r2SCAN+rVV10 gives MnPS3 [C2/m] a vibrational free energy (298 K) of 9 meV/atom. r²SCAN predicts that 197Au Mössbauer spectroscopy of Pt2AuIn [P4/mmm] has a quadrupole splitting (Au) of -1.56 mm/s, a field gradient Vzz (Au) of -14.7 ×10²¹ V/m² and a field gradient's asymmetry (Au) of 0.00. r2SCAN + SOC predicts that V2Sb [I4/mmm] has a magnetic anisotropy constant of 0.36 MJ/m³ and a magnetic anisotropy energy of 0.061 meV per magnetic atom. r²SCAN predicts that KCr3O5 [C2/m] has a Curie Weiss temperature of -266 K. r²SCAN predicts that BiRuS [P21/c] has an electron polaron mass of 0.52 m_e. HSE06 + SOC gives electrons in CH3CsN2O [P212121] a Seebeck coefficient at 300 K (doping 1e+21 per cm³) of -30 μV/K. r2SCAN+rVV10 shifted to the HSE06 gap predicts that SbICl4 [P1] has a refractive index at 589 nm of 1.68. r2SCAN+rVV10 gives NbOF3 [Aem2] a rms displacement at 298 K (Nb, a) of 0.067 Å, a rms displacement at 298 K (Nb, b) of 0.095 Å, a rms displacement at 298 K (Nb, c) of 0.066 Å, a rms displacement at 298 K (O, a) of 0.094 Å, a rms displacement at 298 K (O, b) of 0.130 Å and a rms displacement at 298 K (O, c) of 0.086 Å. r2SCAN + SOC gives RhCu6Au2 [Amm2] an orbital moments (spins along c, Rh) of 0.053 μB and an orbital moments (spins along b, Rh) of 0.053 μB. r2SCAN+rVV10 predicts that Ba4RhS [C2/m] has a states at Fermi level of 0.53 per eV per atom and an unenhanced Sommerfeld coefficient of 7.50 mJ/(mol K²). r2SCAN + SOC gives VMn5Ga2 [I4/mmm] an orbital moments (spins along c, Ga) of -0.004 μB and an orbital moments (spins along a, Ga) of -0.001 μB. r²SCAN predicts that LiSrMgAu2 [I-4m2] has a highest NQR line (Au) of 160 MHz. HSE06 + SOC predicts that electron carriers in ordered Bi2Te1.5S1.5 [R3m] has a Seebeck coefficient at 600 K (doping 1e+18 per cm³) of -5 μV/K and a Seebeck coefficient at 600 K (doping 1e+19 per cm³) of -51 μV/K. r²SCAN predicts that Ti5Fe4Al [P4/mmm] has a magnon bandwidth of 623 meV. HSE06 + SOC gives In0.3125Ga0.6875N/In0.125Ga0.875N on ZnO(0001) (remark: this method failed a lab check: barrier for holes) a hole barrier from the first layer into the second of 0.146 eV. r2SCAN+rVV10 with HSE06 band edges predicts that Sb2Se3(100) (Pnma) on Pb2ZrTiO6(110) (I4mm) [perovskite (100)] (remark: this method missed its lab check) has a conduction offset (film less substrate) of -1.54 eV. r²SCAN predicts that Ag5Zn2Al2 [P-1] has an elastic constant (C15) of 0.1 GPa. r²SCAN gives Sr2Pd3AlGe4 [P-4m2] an elastic constant (C44) of 26.6 GPa. r²SCAN gives La2Cu2Si [C2/m] a field gradient Vzz (Si) of 1.11 ×10²¹ V/m² and a field gradient's asymmetry (Si) of 0.22. r2SCAN with HSE06 band edges gives substitutional tungsten on the niobium site (WNb) in Sr2AlNbO6 [Fm-3m] (growth conditions giving the lowest defect formation energy) (remark: further charges may be stable) a formation energy with Fermi level at valence band top (charge +1) of -3.30 eV, a formation energy with Fermi level at valence band top (charge 0) of 0.48 eV, a formation energy with Fermi level at valence band top (charge -1) of 4.66 eV and a formation energy with Fermi level at valence band top (charge -2) of 9.36 eV. r2SCAN + SOC gives electrons in BiTe [P-3m1] (remark: The undoped crystal's own electrons and holes change the coefficient by 10 μV/K or more up to 10²⁰ per cm³ at 300 K, up to 10²⁰ at 600 K and up to 10²⁰ at 900 K, and the second set's often at heavier doping and lower temperature too. Those values, of which some even have their sign reversed, hang on the overlap, and on giving electrons and holes the same relaxation time. r2SCAN can close a real gap. HSE06 gives these bands no gap) a highest power factor over relaxation time (with a coefficient of at least 100 microvolt per K, 600 K) of 22 ×10¹⁰ W/(m K² s). r2SCAN+rVV10 predicts that RbHgInI4 [C2/m] has a field gradient Vzz (Hg) of -4.07 ×10²¹ V/m² and a field gradient's asymmetry (Hg) of 0.08. r2SCAN + SOC predicts that VPtGe [P21/m] has a magnetic anisotropy constant of 0.21 MJ/m³ and a magnetic anisotropy energy of 0.059 meV per magnetic atom. r2SCAN+rVV10 gives Cs2Au2SeS [Amm2] a field gradient Vzz (Au) of -52.9 ×10²¹ V/m², a field gradient's asymmetry (Au) of 0.12, a quadrupole coupling size (Au) of 700 MHz and a highest NQR line (Au) of 351 MHz.